Computed values

TiWRh2 [P4/mmm] (+1.6% biaxial strain in the (001) plane) was studied in DFT (LDA), where its DOS within ~0.2 eV of EF equals 0.915 states/eV per atom and its Fermi velocity averaged over the Fermi surface equals 3.604 10⁵ m/s.

PbSi5 [P3m1] (under uniaxial strain of -2.4% in the [0001] direction) was studied in DFT-PBE, where its DOS within ~0.2 eV of EF equals 0.131 states/eV per atom.

Within optB88-vdW, PtNiCu2 [R3m] is found to have a DOS within ~0.2 eV of EF of 0.896 states/eV per atom, a Fermi velocity averaged over the Fermi surface of 3.513 10⁵ m/s, an electron spin polarization in an energy window around EF of -44.29 % and a maximum spin magnetic moment on a single atom of 0.360 μB.

sulfur [Cmmm] was studied in DFT-r2SCAN, where its DOS within ~0.2 eV of EF equals 0.431 states/eV per atom and its Fermi velocity averaged over the Fermi surface equals 15.34 10⁵ m/s.

Within DFT-r2SCAN, SnGePb6 [P-42m] (biaxial ε∥ = +1.5%, (001) plane) is found to have a DOS within ~0.2 eV of EF of 0.223 states/eV per atom, a strain energy Es of 1.907 meV atom⁻¹ and a half-trace of the in-plane stress tensor (compression negative) of 0.510 GPa.

Within PBE+D3(BJ), AgLiO [P4/mmm] (at 2.5 GPa) (remark: doubtful) is found to have a DOS within ~0.2 eV of EF of 0.087 states/eV per atom.

Within DFT-PBEsol, AuPb4 [Ccce] is found to have a DOS within ~0.2 eV of EF of 0.504 states/eV per atom.

Hf2Ti2VN5 [I4/mmm] (biaxial ε∥ = +2%, (001) plane) was studied in DFT-PBE, where its DOS within ~0.2 eV of EF equals 0.544 states/eV per atom, its strain energy Es equals 15.10 meV atom⁻¹ and its half-trace of the in-plane stress tensor (compression negative) equals 11.23 GPa.

Within r²SCAN+rVV10, Lu2Pd2Pb [P4/mbm] is found to have a DOS within ~0.2 eV of EF of 0.496 states/eV per atom.

Within DFT-PBE, Pt5InPb [P4/mmm] is found to have a DOS within ~0.2 eV of EF of 0.461 states/eV per atom, a Hill shear modulus of 49.25 GPa, an aggregate Young's modulus Y (VRH) of 133.3 GPa, a single-crystal elastic constant C11 of 197.3 GPa, a single-crystal elastic constant C12 of 138.1 GPa and a single-crystal elastic constant C13 of 122.0 GPa.

Within DFT-r2SCAN, MoRh3 [P6_3/mmc] (at the lattice parameters of MoCo3) (remark: doubtful) is found to have a DOS within ~0.2 eV of EF of 0.600 states/eV per atom.

Within r²SCAN+rVV10, HfReS3Se [P3m1] is found to have a DOS within ~0.2 eV of EF of 0.439 states/eV per atom.